Calculated properties

[r2SCAN+rVV10] CrS2 (#194): layer thickness d (between outermost atomic centres) = 2.91 angstrom, strain ε of the layer when freed from the bulk = 0.0 %, stacking period per layer in the parent crystal = 6.08 angstrom, shortest interlayer contact distance d_min = 3.64 angstrom
[r2SCAN+rVV10] Rb2Ag3Cl8 (P4/mmm): layer thickness d (between outermost atomic centres) = 10.27 angstrom, strain ε of the layer when freed from the bulk = 0.2 %, stacking period per layer in the parent crystal = 13.66 angstrom, shortest interlayer contact distance d_min = 3.26 angstrom
[r2SCAN+rVV10] AgBi3 (#44): layer thickness d (between outermost atomic centres) = 4.54 angstrom, stacking period per layer in the parent crystal = 6.29 angstrom, shortest interlayer contact distance d_min = 3.55 angstrom
[r2SCAN+rVV10] Ca2O(OH)2 (P-3m1): layer thickness d (between outermost atomic centres) = 6.98 angstrom, strain ε of the layer when freed from the bulk = 0.4 %, stacking period per layer in the parent crystal = 7.88 angstrom, shortest interlayer contact distance d_min = 2.18 angstrom
[r2SCAN+rVV10] Mg4ZnO4(OH)2 (#164): layer thickness d (between outermost atomic centres) = 13.70 angstrom, strain ε of the layer when freed from the bulk = 0.0 %, stacking period per layer in the parent crystal = 14.56 angstrom, shortest interlayer contact distance d_min = 1.93 angstrom
[r2SCAN+rVV10] Ba8Pt3P (#166): layer thickness d (between outermost atomic centres) = 3.34 angstrom, strain ε of the layer when freed from the bulk = 0.5 %, stacking period per layer in the parent crystal = 7.51 angstrom, shortest interlayer contact distance d_min = 4.93 angstrom
[r2SCAN+rVV10] ScHCl (R-3m): layer thickness d (between outermost atomic centres) = 5.73 angstrom, strain ε of the layer when freed from the bulk = 0.0 %, stacking period per layer in the parent crystal = 8.78 angstrom, shortest interlayer contact distance d_min = 3.65 angstrom
[r2SCAN+rVV10] Nb2NiSe4S2 (#12): layer thickness d (between outermost atomic centres) = 3.78 angstrom, stacking period per layer in the parent crystal = 6.20 angstrom, shortest interlayer contact distance d_min = 3.49 angstrom